{"compound": "Ta4HfC5", "space_group": "No. 166", "method": "r²SCAN+rVV10", "N(E) within ~0.4 eV of E_F [states/eV per atom]": 0.268}
{"compound": "Pb2Be2As3P", "space_group": "No. 160", "method": "DFT-PBEsol", "N(E) within ~0.4 eV of E_F [states/eV per atom]": 0.146}
{"compound": "Mo6PtAl", "space_group": "Pm-3", "system": "neutral Pt vacancy, 32-atom cell", "method": "DFT-PBEsol", "N(E) within ~0.4 eV of E_F [states/eV per atom]": 0.748}
{"compound": "CuO", "system": "Bi-on-Cu substitution in a sheet, 25% Bi", "method": "PW91", "N(E) within ~0.4 eV of E_F [states/eV per atom]": 0.371}
{"compound": "NbZrO4", "space_group": "No. 115", "system": "P-on-O substitution (next to 2 Nb), 1 in 16", "method": "DFT-PBE", "N(E) within ~0.4 eV of E_F [states/eV per atom]": 0.279}
{"compound": "bcc Fe", "space_group": "Im-3m", "system": "Mn substituting for Fe, 1 in 32", "method": "DFT (LDA)", "N(E) within ~0.4 eV of E_F [states/eV per atom]": 1.029, "spin polarization near the Fermi level [%]": 30.37, "total spin magnetic moment of the cell [μB]": 66.74, "largest on-site spin moment [μB]": 2.246}
{"compound": "Ni3Co6VTa2", "space_group": "No. 160", "method": "DFT-PBEsol", "N(E) within ~0.4 eV of E_F [states/eV per atom]": 0.836, "spin polarization near the Fermi level [%]": -15.68, "largest on-site spin moment [μB]": 0.346, "enthalpy of mixing ΔH_mix from the R-3m end members VCo2Ni and TaCo2Ni [meV atom⁻¹]": 14.73}
{"compound": "Zr2HfN3", "space_group": "No. 139", "method": "PBE+rVV10L", "N(E) within ~0.4 eV of E_F [states/eV per atom]": 0.308}
{"compound": "MoTiLa2N4", "space_group": "No. 187", "method": "DFT-PBEsol", "N(E) within ~0.4 eV of E_F [states/eV per atom]": 0.256}
{"compound": "NbWSe4", "space_group": "P-6m2", "system": "neutral Nb-on-W antisite, 24-atom cell", "method": "rev-vdW-DF2", "N(E) within ~0.4 eV of E_F [states/eV per atom]": 0.590}
{"compound": "ZrHfN2", "space_group": "No. 51", "method": "DFT (LDA)", "N(E) within ~0.4 eV of E_F [states/eV per atom]": 0.250}
{"compound": "Al2RhIr", "space_group": "No. 123", "method": "DFT-PBEsol", "N(E) within ~0.4 eV of E_F [states/eV per atom]": 0.304}
{"compound": "Sn2S3Te", "space_group": "No. 156", "system": "neutral Sn-site vacancy (next to 6 S), 24-atom cell", "method": "rev-vdW-DF2", "remark": "doubtful: the cell, or its vacuum, may be too small for this result", "N(E) within ~0.4 eV of E_F [states/eV per atom]": 0.318}
{"compound": "MoWSi4", "space_group": "No. 67", "method": "DFT-PBEsol", "N(E) within ~0.4 eV of E_F [states/eV per atom]": 0.117}
{"compound": "HfNbAl6", "space_group": "C2/m", "system": "neutral Al vacancy (next to 8 Al, 2 Hf and 2 Nb), 48-atom cell", "method": "DFT-r2SCAN", "N(E) within ~0.4 eV of E_F [states/eV per atom]": 0.316}
{"compound": "TaSnSe4", "space_group": "P-3m1", "system": "neutral Se vacancy (next to 3 Ta), 24-atom cell", "method": "r²SCAN+D3(BJ)", "N(E) within ~0.4 eV of E_F [states/eV per atom]": 0.232}
{"compound": "V2W2MoC3N2", "space_group": "Cm", "method": "DFT-r2SCAN", "N(E) within ~0.4 eV of E_F [states/eV per atom]": 0.175}
{"compound": "SnGeCSi5", "space_group": "Amm2", "method": "DFT-r2SCAN", "remark": "doubtful: the average over energy may be far from the value at the Fermi level itself, and can even change the other way", "N(E) within ~0.4 eV of E_F [states/eV per atom]": 0.240}
{"compound": "TaTi2ZrSi8", "space_group": "No. 25", "method": "SCAN", "N(E) within ~0.4 eV of E_F [states/eV per atom]": 0.334}
{"compound": "Mo2WTaS8", "space_group": "No. 25", "system": "I-on-S substitution (next to 1 Mo and 2 W), 1 in 16", "method": "r²SCAN+rVV10", "N(E) within ~0.4 eV of E_F [states/eV per atom]": 0.241}
{"compound": "NiBe3", "space_group": "No. 139", "system": "neutral Ni-site vacancy, 36-atom cell", "method": "DFT-r2SCAN", "N(E) within ~0.4 eV of E_F [states/eV per atom]": 0.243}
{"compound": "TaWS2Se2", "space_group": "P3m1", "system": "neutral S interstitial, 24-atom cell", "method": "r²SCAN+rVV10", "N(E) within ~0.4 eV of E_F [states/eV per atom]": 0.279}
{"compound": "CuMg", "space_group": "Pm-3m", "system": "Al substituting for Mg, 1 in 16", "method": "DFT-r2SCAN", "N(E) within ~0.4 eV of E_F [states/eV per atom]": 0.276}
{"compound": "Zr4CN3", "space_group": "No. 47", "system": "neutral N self-interstitial, 32-atom cell", "method": "DFT-r2SCAN", "N(E) within ~0.4 eV of E_F [states/eV per atom]": 0.265}
{"compound": "Mg3CuAg4", "space_group": "C222", "method": "DFT-PBEsol", "N(E) within ~0.4 eV of E_F [states/eV per atom]": 0.289, "enthalpy of mixing ΔH_mix from the C222 end members Mg3Cu5 and Mg3Ag5 [meV atom⁻¹]": 13.90}
{"compound": "VSe2", "system": "As-on-Se substitution in a sheet, 7.14% As", "method": "PW91", "N(E) within ~0.4 eV of E_F [states/eV per atom]": 0.574, "spin polarization near the Fermi level [%]": 52.14, "total spin magnetic moment of the cell [μB]": 6.617, "largest on-site spin moment [μB]": 1.194}
{"compound": "fcc La", "space_group": "Fm-3m", "method": "DFT-PBE", "N(E) within ~0.4 eV of E_F [states/eV per atom]": 1.748, "directionally averaged bare plasma frequency [eV]": 5.250, "directionally averaged resistivity–mean free path product [10⁻¹⁶ Ω m²]": 7.938}
{"compound": "AlSb", "space_group": "No. 63", "system": "neutral Sb antisite on the Al site, 32-atom cell", "method": "DFT (LDA)", "N(E) within ~0.4 eV of E_F [states/eV per atom]": 0.388}
{"compound": "VAlC2", "space_group": "No. 156", "method": "DFT-PBE", "N(E) within ~0.4 eV of E_F [states/eV per atom]": 0.330}
{"compound": "TaGe2", "space_group": "P3212", "method": "rev-vdW-DF2", "N(E) within ~0.4 eV of E_F [states/eV per atom]": 0.319}
{"compound": "HfVS4", "space_group": "C2/m", "system": "neutral Hf-on-V antisite, 36-atom cell", "method": "PBE+D3(BJ)", "N(E) within ~0.4 eV of E_F [states/eV per atom]": 0.424, "spin polarization near the Fermi level [%]": 64.81, "total spin magnetic moment of the cell [μB]": 4.997, "largest on-site spin moment [μB]": 0.936}
{"compound": "HfTi2CN2", "space_group": "No. 156", "method": "LDA+SOC", "N(E) within ~0.4 eV of E_F [states/eV per atom]": 0.351}